crystal; symmetry; case; functional; result
PHF4; Cmcm; -; HSE06 hybrid DFT; theoretical band gap 9.61 eV
Bi₂Se₂S; P3̄m1; -; r2SCAN meta-GGA; cell volume per atom 29.6 Å^3/atom
TiNbRe₂; Fm3̄m; -; Meep, on r2SCAN; "extinction ratio of the wire grid at 365 nm 51.1 dB; optical transmission through the wire-grid polarizer (WGP) at 365 nm 57 %"
Y₂PaRu₂; Immm; -; r2SCAN meta-GGA; "logarithmic average phonon frequency ω_log in r2SCAN 9.6 meV; defect-free London length λL with the r2SCAN functional 110 nm; ξ0 (clean limit) 25 nm; relative spread of the superconducting gap Δk across the Fermi surface in r2SCAN 45 %; electron–phonon coupling constant times mean square phonon energy in r2SCAN 128 meV²"
TiVC; I4̄2d; -; r2SCAN meta-GGA; "shear modulus 113 GPa; Young's modulus (Y) 288 GPa"
AlSiSe; R3̄m; temperature: 300; Boltzmann equation in r2SCAN+rVV10; "directionally averaged lattice thermal conductivity κL at room temperature from the r2SCAN phonon BTE 25.73 W/m·K; 300 K lattice thermal conductivity (LTC) in the lowest-κ direction from r2SCAN Boltzmann transport calculations 2.32 W/m·K; ratio of the largest to the smallest principal lattice thermal conductivity at room temperature in r2SCAN with van der Waals interactions 16.1; average frequency-normalised phonon broadening at room temperature from r2SCAN including dispersion interactions 0.5 %; fraction of the phonon thermal conductivity carried by interband tunneling at room temperature (r2SCAN BTE) 0.34 %"
Hg₂GeTe₄; I4̄; temperature: 600, bands: hse06, carriers: holes, doping: 19; strained cells' levels (r2SCAN, without spin-orbit coupling); deformation potential constant for holes 2.7 eV
aluminium orthovanadate (AlVO₄); C2/m; -; r2SCAN+U; cell volume per atom 10.6 Å^3/atom
ZnGa₂SnAs₄; I4̄; -; r2SCAN+rVV10; formation energy -0.34 eV/atom
chalcopyrite beryllium silicon nitride; I4̄2d; temperature: 300, grain: 2; r2SCAN meta-GGA; lattice thermal conductivity κL in the c direction at room temperature from the phonon BTE with the r2SCAN functional 204.78 W/m·K
Ag2GeTeSe2; Cmc21; temperature: 600, bands: hse06, carriers: holes, doping: 19; AMSET without the carriers' screening of phonons (r2SCAN's bands fitted to HSE06's, with spin-orbit coupling); "Seebeck coefficient calculated with AMSET at 600 K and a hole concentration of 10¹⁹ cm⁻³ 333 μV K⁻¹; (S²σ)_max for hole doping (AMSET, T = 600 K) 9.9 μW/(cm K²); maximum p-type power factor along the best axis at 600 K from AMSET 13.6 μW/(cm K²); p-type power factor anisotropy at 600 K (AMSET, best-axis peak over worst-axis value at the same doping) 2.6; peak p-type ZT at 600 K with an assumed lattice thermal conductivity 0.41"
Cu₂Pd₂O₃; I4₁/amd; temperature: 300; Boltzmann equation in PET-MAD, on a structure that the potential relaxed and DFT didn't; "coherence fraction κC/κL at room temperature (MLIP, BTE) 2.67 %; τ_4ph⁻¹/τ_tot⁻¹ for heat-carrying phonons at room temperature (machine-learned potential, Boltzmann equation) 13.8 %; cutoff MFP giving half of the total lattice thermal conductivity at room temperature by the BTE with a machine-learned force field 40.1 nm; κL along a at room temperature (MLIP, BTE) 14.69 W/m·K; κph,b (300 K, MLIP + BTE) 14.69 W/m·K; lattice thermal conductivity along [001] at room temperature obtained by solving the BTE with MLIP force constants 10.86 W/m·K"
(111)-oriented rock-salt lanthanum monoxide surface; -; -; r2SCAN meta-GGA; γ_surf 1.14 J m⁻²
VFeCoBe; F-43m; -; r2SCAN meta-GGA; cell volume per atom 10.0 Å^3/atom
Li₂NiSnO₄; P2/m; -; r2SCAN+U; "maximum atomic magnetic moment μ_max 1.69 μB; saturation magnetic polarisation Js 0.00 T; FM stabilisation energy against the most favourable competing order -3 meV per magnetic atom"
ScSnSbO6; Cmmm; -; r2SCAN meta-GGA; magnetic moment 0.00 μ_B/atom